Computed values

With r2SCAN, we obtain for the (10-12) surface of AlB2-type HfB2 (P6/mmm) a surface formation energy of 3.66 J/m^2. Calculations on Ti4S5 (P63/mmc, no. 194) with r2SCAN+rVV10 yield a volumetric mass density of 4.00 g/cc, an energy relative to the most stable decomposition products of 93 meV per atom, a cohesive energy of 5.48 eV per atom and a density of states at the Fermi energy of 0.32 per eV per atom. Measurements on Ti4S5 (P63/mmc) find a density of 3.93 g/cm³ (X-ray density, X-ray powder diffraction). Calculations on Sr2ZnHfO5 (Ima2, no. 46) with r2SCAN yield an enthalpy of formation of -3.02 eV per atom. Calculations on Ti8N9 (C2/m, no. 12) with r2SCAN yield an enthalpy of formation of -1.87 eV per atom. With RPBE, we obtain for a (001) slab of Ta24InSe7 (P4mm, no. 99) (slab: large) (remark: relaxed again to a c axis 21% longer than its try's) a DFT-RPBE adsorption energy E_ads of H of 0.11 eV, a DFT-RPBE adsorption energy E_ads of N of -1.42 eV and a hydrogen adsorption energy minus nitrogen adsorption energy calculated with the RPBE functional of 1.53 eV. With r2SCAN, we obtain for TiTaS (Pmm2) a volumetric mass density of 8.95 g/cc, an energy relative to the most stable decomposition products of 39 meV per atom, a cohesive energy of 6.26 eV per atom and a density of states at the Fermi energy of 0.54 per eV per atom. Calculations on LiMgRhSi (F-43m, no. 216) with HSE06 yield a theoretical bandgap energy of 0.00 eV. Calculations on nickeline (NiAs) (P63/mmc, no. 194) with r2SCAN yield an enthalpy of formation of -0.29 eV per atom. Measurements on NiAs (P63/mmc) find a formation enthalpy of -72 kJ/mol (hexagonal, 298 K). With r2SCAN, we obtain for a neutral vacancy on the N sublattice in LuHgHf2N2 (P63/mmc, no. 194) (N-rich) a formation energy of 4.63 eV. Calculations on Y2Si2O7 (P-1, no. 2) with r2SCAN+rVV10 yield a theoretical bandgap energy of 5.50 eV. With r2SCAN, we obtain for BaSc4Fe2Sb2 (P4/mmm, no. 123) an enthalpy of formation of -0.58 eV per atom. Calculations on a H interstitial in ordered CaMg0.2Cd0.8O2 (C2/m, no. 12) with the study of a defect in DD-RSH-CAM (with r2SCAN+rVV10's lattice and size correction) yield an interstitial H donor level below the CBM (DD-RSH-CAM) of 0.38 eV, a defect acceptor ionization energy E_A − E_V from DD-RSH-CAM of 4.58 eV, a DD-RSH-CAM depth of the defect's deepest level from the nearer band edge of 0.38 eV and a DD-RSH-CAM defect formation energy of the +1 hydrogen interstitial at the valence band edge (relative to gaseous H2) of -2.42 eV. With r2SCAN, we obtain for Cd4Se3S (I-42m) a magnetic moment per atom of 0.00 μB/atom. With r2SCAN, we obtain for a neutral vacancy on the O sublattice in Ruddlesden–Popper Sr4V3O10 a total magnetic moment change ΔM upon vacancy formation of 2.03 Bohr magnetons. With r2SCAN, we obtain for Ta2CN (I41/amd, no. 141) a volumetric mass density of 14.76 g/cc, an energy relative to the most stable decomposition products of 160 meV per atom, a cohesive energy of 7.94 eV per atom and a density of states at the Fermi energy of 0.40 per eV per atom. Calculations on CsSr2LaRu8As8 (P4/mmm, no. 123) with r2SCAN yield a weighted surface energy γ̄ (Wulff shape) of 0.68 J/m^2, a surface area fraction of the dominant form on the equilibrium crystal shape of 62 %, a flatness of the equilibrium crystal habit of 3.74, an equilibrium crystal shape (ECS) elongation of 1, a degree of sphericity of the equilibrium crystal habit of 0.71 and a formation energy of a 5 nm nanoparticle of -0.573 eV per atom. With r2SCAN, we obtain for the (101) surface of B4As3P (I-42m) (remark: may be polar) a surface formation energy of 1.88 J/m^2. With RPBE, we obtain for the (113) surface of Pd3Cu21Ag2Au10 (C2/m) a DFT-RPBE adsorption energy E_ads of O of 0.85 eV. With r2SCAN+rVV10, we obtain for ordered Na0.5Li0.5La3Co2ZnB2 (P4mm, no. 99) a volumetric mass density of 5.75 g/cc, an energy relative to the most stable decomposition products of 17 meV per atom, a cohesive energy of 4.57 eV per atom and a density of states at the Fermi energy of 0.58 per eV per atom. Calculations on MgBe2SeS2 (Imm2) with r2SCAN+rVV10 yield a V/N of 17.6 A^3/atom. With r2SCAN, we obtain for HfNi2Pt (P4/mmm, no. 123) a V/N of 13.8 A^3/atom. Calculations on ordered Ge0.125Si0.875 (Pbam, no. 55) with r2SCAN+rVV10 yield a V/N of 20.6 A^3/atom. Calculations on ZrNi2Zn3 (Imm2, no. 44) with r2SCAN yield a theoretical bandgap energy of 0.00 eV. Calculations on LiRh4In3Ga2 (Cmmm, no. 65) with r2SCAN yield a volumetric mass density of 9.73 g/cc, an energy relative to the most stable decomposition products of 88 meV per atom, a cohesive energy of 4.15 eV per atom and a density of states at the Fermi energy of 0.30 per eV per atom.